{"compound": "W2RuCo2Si4", "space_group": "P3m1", "method": "r2SCAN meta-GGA", "modulus of rigidity (Hill average) [GPa]": 94.04, "Young's modulus E in the Hill approximation [GPa]": 246.4, "second-order elastic constant C11 [GPa]": 354.3, "second-order elastic constant C12 [GPa]": 167.3, "second-order elastic constant C13 [GPa]": 131.5}
{"compound": "Al5 La1 Pd1", "space_group": "P4/mmm, #123", "method": "PET-OMat-S (machine-learned potential)", "modulus of rigidity (Hill average) [GPa]": 53.87, "Young's modulus E in the Hill approximation [GPa]": 131.5, "second-order elastic constant C11 [GPa]": 161.9, "second-order elastic constant C12 [GPa]": 28.32, "second-order elastic constant C13 [GPa]": 42.06, "second-order elastic constant C33 [GPa]": 158.6}
{"compound": "Hg1 Li2 S2 Se2 Sn1", "space_group": "Fmm2, #42", "method": "PET-MAD-S 1.6 (machine-learned potential)", "modulus of rigidity (Hill average) [GPa]": 16.96, "Young's modulus E in the Hill approximation [GPa]": 44.08, "VRH Poisson's ratio": 0.299, "longitudinal wave speed cL in a polycrystal [km s⁻¹]": 3.554, "S-wave velocity of the polycrystalline material [km s⁻¹]": 1.901, "θD from elastic constants [K]": 217.5}
{"compound": "Mn3Ni5", "space_group": "Cmmm", "method": "MEAM (force field)", "remark": "doubtful: it relaxed to a cell whose proportions differ from the given one's by over 8%", "modulus of rigidity (Hill average) [GPa]": 63.54, "Young's modulus E in the Hill approximation [GPa]": 169.2, "VRH Poisson's ratio": 0.331, "longitudinal wave speed cL in a polycrystal [km s⁻¹]": 5.516, "S-wave velocity of the polycrystalline material [km s⁻¹]": 2.771, "θD from elastic constants [K]": 410.0}
{"compound": "Ni3ZnAl2", "space_group": "P4/mmm", "method": "PET-OMat-S (machine-learned potential)", "modulus of rigidity (Hill average) [GPa]": 53.55, "Young's modulus E in the Hill approximation [GPa]": 143.9, "second-order elastic constant C11 [GPa]": 178.9, "second-order elastic constant C12 [GPa]": 142.5, "second-order elastic constant C13 [GPa]": 143.2, "second-order elastic constant C33 [GPa]": 170.4}
{"compound": "Mo2 Sb3", "space_group": "R-3c, #167", "method": "MACE-MPA-0 (machine-learned potential)", "modulus of rigidity (Hill average) [GPa]": 28.68, "Young's modulus E in the Hill approximation [GPa]": 78.35, "second-order elastic constant C11 [GPa]": 99.20, "second-order elastic constant C12 [GPa]": 82.19, "second-order elastic constant C13 [GPa]": 103.3, "second-order elastic constant C33 [GPa]": 180.3}
{"compound": "hexagonal Al4SiC4", "method": "r2SCAN meta-GGA", "modulus of rigidity (Hill average) [GPa]": 136.7, "Young's modulus E in the Hill approximation [GPa]": 327.6, "second-order elastic constant C11 [GPa]": 384.7, "second-order elastic constant C12 [GPa]": 120.7, "second-order elastic constant C13 [GPa]": 52.78}
{"compound": "N4 Sc2 Sn1 Zn1", "space_group": "Pm, #6", "method": "PET-OMAD-S (machine-learned potential)", "modulus of rigidity (Hill average) [GPa]": 46.93, "Young's modulus E in the Hill approximation [GPa]": 126.4, "VRH Poisson's ratio": 0.347, "longitudinal wave speed cL in a polycrystal [km s⁻¹]": 6.345, "S-wave velocity of the polycrystalline material [km s⁻¹]": 3.072, "θD from elastic constants [K]": 428.8}
{"compound": "Sb1 Te3 Y4", "space_group": "Cmmm, #65", "method": "SevenNet-l3i5 (machine-learned potential)", "modulus of rigidity (Hill average) [GPa]": 19.94, "Young's modulus E in the Hill approximation [GPa]": 53.48, "VRH Poisson's ratio": 0.341, "longitudinal wave speed cL in a polycrystal [km s⁻¹]": 3.709, "S-wave velocity of the polycrystalline material [km s⁻¹]": 1.823, "θD from elastic constants [K]": 196.7}
{"compound": "Au7 Mo1", "space_group": "P-6m2, #187", "method": "EAM (force field)", "modulus of rigidity (Hill average) [GPa]": 28.39, "Young's modulus E in the Hill approximation [GPa]": 80.41, "second-order elastic constant C11 [GPa]": 204.7, "second-order elastic constant C12 [GPa]": 149.6, "second-order elastic constant C13 [GPa]": 125.7, "second-order elastic constant C33 [GPa]": 226.8}
{"compound": "CdSe", "space_group": "R-3m", "system": "on the lattice of CdTe", "method": "PET-OMat-S+D3(BJ) (machine-learned potential)", "modulus of rigidity (Hill average) [GPa]": 6.08, "Young's modulus E in the Hill approximation [GPa]": 13.93, "second-order elastic constant C11 [GPa]": 41.75, "second-order elastic constant C12 [GPa]": 11.07, "second-order elastic constant C13 [GPa]": -2.41, "second-order elastic constant C33 [GPa]": 2.91, "experiment": "unstrained CdSe (P63mc): shear modulus = 15.3 GPa, Young's modulus = 42 GPa"}
{"compound": "Al1 Co1 Ni5", "space_group": "I4mm, #107", "method": "EAM (force field)", "remark": "doubtful: it relaxed to a cell whose proportions differ from the given one's by over 8%", "modulus of rigidity (Hill average) [GPa]": 55.91, "Young's modulus E in the Hill approximation [GPa]": 144.6, "second-order elastic constant C11 [GPa]": 223.0, "second-order elastic constant C12 [GPa]": 38.83, "second-order elastic constant C13 [GPa]": 92.34, "second-order elastic constant C33 [GPa]": 158.0}